Simulation summary

compound  symmetry  method  remark  result
BeCd2S3SeZn  Pm, No. 6  r²SCAN  -  directionally averaged hole effective mass (harmonic mean) 0.425 m_e; maximum phonon frequency at Γ (simulation cell) 484.0 cm-1; ΔE_mix vs. Amm2 Cd2Zn2S3Se and Amm2 Cd2Be2S3Se 11.81 meV per atom
ZrW2O8  P-3m1  vdW-DF-C09  -  directionally averaged hole effective mass (harmonic mean) 4.259 m_e
MgS6Zn5  Pmm2, No. 25  r²SCAN  -  directionally averaged hole effective mass (harmonic mean) 0.452 m_e
LiPdSiY  F-43m, No. 216  BEEF-vdW  -  directionally averaged hole effective mass (harmonic mean) 0.246 m_e; shear modulus (VRH average) 38.79 GPa; Hill Young's modulus EH 102.2 GPa; C11 126.8 GPa; C12 76.02 GPa
BiLi2PSr2  P-6m2, No. 187  GGA-PBEsol  -  directionally averaged hole effective mass (harmonic mean) 0.212 m_e; shear modulus (VRH average) 29.72 GPa; Hill Young's modulus EH 70.84 GPa; C11 85.89 GPa; C12 21.03 GPa
IO2PbSb  Cmcm, No. 63  r²SCAN  doubtful  directionally averaged hole effective mass (harmonic mean) 0.902 m_e
CaN2Si  I-42d, No. 122  LDA  -  directionally averaged hole effective mass (harmonic mean) 1.248 m_e
AlNbO4  Cmmm, No. 65  SCAN  -  directionally averaged hole effective mass (harmonic mean) 1.624 m_e
ordered Zn0.5Cd0.5S0.25Se0.5Te0.25  Cm, No. 8  GGA-PBEsol  -  directionally averaged hole effective mass (harmonic mean) 0.188 m_e; shear modulus (VRH average) 20.66 GPa; Hill Young's modulus EH 55.20 GPa; maximum phonon frequency at Γ (simulation cell) 289.2 cm-1; ΔE_mix vs. Cm Zn4SSe2Te and Cm Cd4SSe2Te 14.23 meV per atom; VRH Poisson's ratio 0.336
Ca2LiOSb  P4/mmm, No. 123  TASK  -  directionally averaged hole effective mass (harmonic mean) 0.191 m_e
Cl6Cs2LiSc  P-3m1, No. 164  r²SCAN-L  -  directionally averaged hole effective mass (harmonic mean) 2.065 m_e
CaO6Sr2W  C2/m, No. 12  r²SCAN-L  doubtful  directionally averaged hole effective mass (harmonic mean) 3.375 m_e
ordered CoIrSb2Te0.5Se1.5  P1, No. 1  vdW-DF  doubtful  directionally averaged hole effective mass (harmonic mean) 0.379 m_e
C8PbSi7  R3m, No. 160  mTASK  -  directionally averaged hole effective mass (harmonic mean) 0.574 m_e
Mg2KInS4  I-42m  LDA  doubtful  directionally averaged hole effective mass (harmonic mean) 1.991 m_e
KNa2TlBr2Cl2  P2/m  SCAN  doubtful  directionally averaged hole effective mass (harmonic mean) 1.278 m_e
AlAsSeZn  R3m, No. 160  r²SCAN  -  directionally averaged hole effective mass (harmonic mean) 0.283 m_e
Cd2Hg2S3Te  Pc  TM  -  directionally averaged hole effective mass (harmonic mean) 0.165 m_e
As2Ga5InP4  P1, No. 1  r²SCAN+SOC  -  directionally averaged hole effective mass (harmonic mean) 0.203 m_e
ordered In0.5Al0.5P0.75Sb0.25  R3m, No. 160  GGA-PBEsol  -  directionally averaged hole effective mass (harmonic mean) 0.217 m_e; shear modulus (VRH average) 33.30 GPa; Hill Young's modulus EH 85.59 GPa; C11 117.1 GPa; C12 43.61 GPa
Ca3O5Si  P-43m, No. 215  BEEF-vdW  doubtful  directionally averaged hole effective mass (harmonic mean) 2.140 m_e
Al2CuLiS4  I-4, No. 82  r²SCAN  doubtful  directionally averaged hole effective mass (harmonic mean) 1.567 m_e
LiSr2AgAs2  P-6m2  AM05  doubtful: the gap is so narrow that the bands may be inverted  directionally averaged hole effective mass (harmonic mean) 0.059 m_e
vacancy-ordered double perovskite Cs2ZrBr6  Fm-3m  TM  doubtful  directionally averaged hole effective mass (harmonic mean) 1.225 m_e
Cu2S2SiTe2Zn  C2, No. 5  GGA-PBEsol  -  directionally averaged hole effective mass (harmonic mean) 0.314 m_e; shear modulus (VRH average) 30.70 GPa; Hill Young's modulus EH 80.70 GPa; VRH Poisson's ratio 0.314; polycrystalline longitudinal sound velocity 4.649 km/s
In2P4SnZn  I-42m, No. 121  PBEsol+D3(BJ)  -  directionally averaged hole effective mass (harmonic mean) 0.146 m_e
Ba2InO6Ru  Fm-3m, No. 225  HSEsol  not the ground state  directionally averaged hole effective mass (harmonic mean) 2.108 m_e; shear modulus (VRH average) 93.03 GPa; Hill Young's modulus EH 236.3 GPa; C11 304.9 GPa; C12 104.7 GPa; C44 88.58 GPa
ordered In0.5Ga0.25Al0.25P0.75Sb0.25  Cm, No. 8  r²SCAN  -  directionally averaged hole effective mass (harmonic mean) 0.184 m_e; maximum phonon frequency at Γ (simulation cell) 383.6 cm-1; ΔE_mix vs. R3m In3AlP3Sb and R3m Ga3AlP3Sb 13.03 meV per atom
Cl2La2SSe  Pmn2_1, No. 31  GGA-PBEsol  -  directionally averaged hole effective mass (harmonic mean) 0.660 m_e; shear modulus (VRH average) 32.82 GPa; Hill Young's modulus EH 85.45 GPa; maximum phonon frequency at Γ (simulation cell) 251.9 cm-1; ΔE_mix vs. Pnma LaSeCl and Pnma LaSCl 5.384 meV per atom; VRH Poisson's ratio 0.302
BeCdSSe  P3m1, No. 156  PBEsol+D3(BJ)  -  directionally averaged hole effective mass (harmonic mean) 0.342 m_e
CaP4  P2_1/c, No. 14  HLE16  -  directionally averaged hole effective mass (harmonic mean) 0.676 m_e
RaSrSe2  R-3m  GGA-PBEsol  doubtful: two programs disagree under PBEsol  directionally averaged hole effective mass (harmonic mean) 0.496 m_e